* ThFeIr2 (space group P4/mmm, #123): DFT-r2SCAN largest site-resolved magnetic moment 3.06 μ_B, saturation magnetic polarisation J_s 0.00 T, abs(P(E_F)) 0.00 %, ferromagnetic stabilization energy relative to the lowest competing magnetic order -58 meV per magnetic atom
* Zn4Fe4Rh3RuO16 (space group C2/m, #12): DFT-HSE06 largest site-resolved magnetic moment 4.05 μ_B, saturation magnetic polarisation J_s 0.04 T, ferromagnetic stabilization energy relative to the lowest competing magnetic order -3 meV per magnetic atom
* Ge2OsSi21O48 (space group C2, #5): DFT-r2SCAN largest site-resolved magnetic moment 0.84 μ_B, saturation magnetic polarisation J_s 0.03 T
* Ag16Hg7AuGe8O32 (space group P1, #1): DFT-r2SCAN (remark: the magnetic order is undecided) largest site-resolved magnetic moment 0.23 μ_B, saturation magnetic polarisation J_s 0.01 T, ferromagnetic stabilization energy relative to the lowest competing magnetic order 0.0 meV per magnetic atom